When KNaSrSn [F-43m] is calculated with r2SCAN, the hole mass (harmonic mean over directions) is 0.393 m_e. We ran r2SCAN on K2MnCl4Br2 [I4/mmm] (remark: doubtful) and found that its hole mass (harmonic mean over directions) is 1.255 m_e. When MgLuAlO4 [Imma] is calculated with PBEsol (remark: doubtful), the hole mass (harmonic mean over directions) is 1.773 m_e. When RbY2TlS4 [P-6m2] is calculated with vdW-DF-C09, the hole mass (harmonic mean over directions) is 0.908 m_e. We ran PBEsol on Cs4Li4PoTe3 [I4mm] and found that its hole mass (harmonic mean over directions) is 0.676 m_e. We ran HISS on K5H4F [C2/m] (remark: doubtful) and found that its hole mass (harmonic mean over directions) is 1.967 m_e. When KTaN2 [I-42d] is calculated with r2SCAN, the hole mass (harmonic mean over directions) is 0.968 m_e. When Ga3Al2P3As2 [R3m] is calculated with PBEsol, the hole mass (harmonic mean over directions) is 0.212 m_e, the shear modulus (Hill average) is 46.33 GPa, the Young's modulus (Hill average) is 116.3 GPa, the elastic constant C11 is 149.3 GPa and the elastic constant C12 is 48.41 GPa. When ordered Sr0.75Ca0.25S [P4/mmm] is calculated with r2SCAN, the hole mass (harmonic mean over directions) is 0.557 m_e. When Ga4BAs5 [I-4m2] is calculated with MGGAC, the hole mass (harmonic mean over directions) is 0.215 m_e. When Hg5S3Te2 [I-4m2] is calculated with MVS, the hole mass (harmonic mean over directions) is 0.185 m_e. When MgZnIn4O8 [F-43m] is calculated with r2SCAN (remark: doubtful), the hole mass (harmonic mean over directions) is 1.655 m_e.